Formula & Space group & Method & Result & experiment \\
\hline
cubic lithium azide (LiN3) & Pa-3 & r²SCAN & density 1.90 g/cm³; energy above competing phases 98 meV/atom; cohesive energy 4.10 eV/atom & LiN3 (C2/m): density = 1.83 g/cm³ (298 K) \\
cubic In4AsP3 & P-43m & r2SCAN+rVV10 & density 4.98 g/cm³; energy above competing phases 4 meV/atom; cohesive energy 3.39 eV/atom & - \\
cubic Y3InAs4 & Pm-3m & r²SCAN & density 5.74 g/cm³; energy above competing phases 126 meV/atom; cohesive energy 4.61 eV/atom; states at Fermi level 0.20 per eV per atom & - \\
MgMn4S5 & R-3m & r²SCAN & density 3.87 g/cm³; energy above competing phases 42 meV/atom; cohesive energy 4.13 eV/atom & - \\
trigonal LaSnSbO6 & P312 & r²SCAN & density 6.13 g/cm³; cohesive energy 5.33 eV/atom & - \\
orthorhombic InAl2Sb3 & Imm2 & r2SCAN+rVV10 & density 4.79 g/cm³; energy above competing phases 2 meV/atom; cohesive energy 3.31 eV/atom & - \\
Ag3Pb2Sn3P6 & I-43m & r²SCAN & density 6.39 g/cm³; cohesive energy 3.20 eV/atom & - \\
trigonal BaCa8Pd & P-31m & r²SCAN & density 2.26 g/cm³; energy above competing phases 19 meV/atom; cohesive energy 2.43 eV/atom; states at Fermi level 0.84 per eV per atom & - \\
tetragonal CdBeTe2 & I-42d & r2SCAN+rVV10 & density 5.63 g/cm³; energy above competing phases 18 meV/atom; cohesive energy 3.03 eV/atom & - \\
hexagonal Zr4B2BiS & P-6m2 & r²SCAN & density 7.16 g/cm³; energy above competing phases 30 meV/atom; cohesive energy 6.06 eV/atom; states at Fermi level 0.38 per eV per atom & - \\
tetragonal GaAl4 & I4/m & r²SCAN & density 3.66 g/cm³; energy above competing phases 45 meV/atom; cohesive energy 3.40 eV/atom; states at Fermi level 0.36 per eV per atom & - \\
orthorhombic tricopper germanide & - & r²SCAN & density 8.84 g/cm³; energy above competing phases 15 meV/atom; cohesive energy 3.88 eV/atom; states at Fermi level 0.26 per eV per atom & - \\